| Formula | Symmetry | System | Theory | Calculated bandgap energy [eV] |
|---|---|---|---|---|
| tetragonal UCo5Si3 | #123 | +2.25% biaxial strain in the (001) plane | HSE06 hybrid DFT | 0.00 |
| tetragonal BaAg2AlTe4 | #121 | - | rMS-RPBEl | 0.00 |